A Va_N^× center (site 1 of 2) in ordered Hf3.5Ti0.5C3N [Cm, monoclinic] (32-site supercell, all Δμ = 0 relative to the elemental phases) was studied in MACE-MPA-0 (machine-learned potential), where its ΔEf equals 3.57 eV.
A Zn_Al center in Al2CN5Ti8 [P-3m1, trigonal] (16.7% Zn doping) was studied in HSEsol, where its electronic DOS in a window of about ±0.4 eV centered on the Fermi energy equals 0.273 states/eV per atom.
Within PBEsol, the Ga2NiRh3(110) surface [P4/mmm, tetragonal] (8.4 Å slab) is found to have a vacuum work function of 4.87 eV.
the MoRu2(0001) surface [P6_3/mmc, hexagonal] (13.0 Å slab) was studied in WC, where its electronic DOS in a window of about ±0.2 eV centered on the Fermi energy equals 0.992 states/eV per atom.
A (10-10) film of CdSe (thickness ≈ 11 Å, S substituted for the outermost Se) was studied in LDA, where its IP equals 6.00 eV.
Within PBEsol, the AgAl3Mn2(101) surface [P4/mmm, tetragonal] (10.7 Å slab) is found to have a magnetic moment of 0.76 μB per atom.
Within HISS, the BiInTe2(11-20) surface [R3m, rhombohedral] (13.1 Å slab) is found to have an IP of 4.88 eV.
CoMoTaTi [F-43m, cubic] was studied in EAM (force field), where its longitudinal sound speed in the polycrystalline material equals 4.726 km/s, its transverse sound velocity vt of the polycrystalline aggregate equals 2.204 km/s and its ΘD (elastic) equals 295.4 K.
Within PBEsol, the AlMgScY(110) surface [F-43m, cubic] (7.5 Å slab) is found to have a vacuum work function of 3.90 eV.
A (110) film of NZr4 (thickness ≈ 11 Å, Hf substituted for the outermost Zr) was studied in HSE06, where its electronic DOS in a window of about ±0.2 eV centered on the Fermi energy equals 0.661 states/eV per atom.
rock salt BiPu was studied in r²SCAN (remark: not the ground state), where its magnetic moment equals 2.53 μB per atom.
Within r²SCAN, Al2PdZr2 [P4/mbm, tetragonal] is found to have a ΔHf of -0.68 eV atom⁻¹.
A Bi_Te center (site 2 of 4) in a sheet of MoTaTe4 (1-in-24 replacement) was studied in optPBE-vdW, where its electronic DOS in a window of about ±0.4 eV centered on the Fermi energy equals 0.423 states/eV per atom.
A Hf_Y center in AlCCo2Y [Cmcm, orthorhombic] (1-in-6 replacement) was studied in PBEsol, where its substitutional energy equals 0.33 eV.
Within r²SCAN, the AgCl3Sn(0001) surface [R-3, rhombohedral] (12.0 Å slab) is found to have an electron affinity (EA) of 3.69 eV.
Within WC, Re substituting for Mg in rock-salt MgSe [Fm-3m] (1 in 16) (remark: doubtful: it includes the strain energy of another functional's geometry) is found to have a substitutional energy of 6.00 eV.
Within HSE06, the ordered GaAs0.5Sb0.5(001) surface [P2_1, monoclinic] (10.9 Å slab) (remark: doubtful: it includes the strain energy of another functional's geometry) is found to have a surface formation energy of 0.41 J/m².
Within r2SCAN+SOC, Zr4TiIn3 [I4/mmm] is found to have an electronic DOS in a window of about ±0.2 eV centered on the Fermi energy of 0.933 states/eV per atom.
Within PBEsol, Ge2TaTi2 [P4/mbm, tetragonal] is found to have an electronic DOS in a window of about ±0.4 eV centered on the Fermi energy of 0.489 states/eV per atom.
Within HSE06, the fluorite-type Al2Au(311) surface (9.1 Å slab) is found to have a vacuum work function of 4.65 eV.
A Te_At center in a sheet of At (1-in-32 replacement) was studied in LDA, where its electron affinity (EA) equals 5.92 eV.
Ni3Rh [Pm-3m, cubic] was studied in HSE06, where its electronic DOS in a window of about ±0.2 eV centered on the Fermi energy equals 0.428 states/eV per atom, its spin polarisation near the Fermi level equals -60.25 % and its maximum atom-resolved spin moment equals 1.118 Bohr magnetons.
RbK4CuO2Se [P4/mmm] was studied in HSE06, where its theoretical largest energy gap near the Fermi level equals 2.643 eV and its theoretical energy separation between the highest filled and lowest empty states equals 2.643 eV.
Within r2SCAN+SOC, a W_Zr^× center in C5Ti3WZr [R3m, rhombohedral] (40-site supercell, all Δμ = 0 relative to the elemental phases) (remark: doubtful: it includes the strain energy of another functional's geometry) is found to have a ΔEf of 1.51 eV.